DFT results

## HfTiV2Si4 (Pm)
DFT (r2SCAN) results
average distance from the V site to its 7 nearest neighbors: 2.597 angstrom

## Al1 Hf3 Si3 V1 (Pm)
DFT-PBEsol results
average distance from the V site to its 7 nearest neighbors: 2.651 angstrom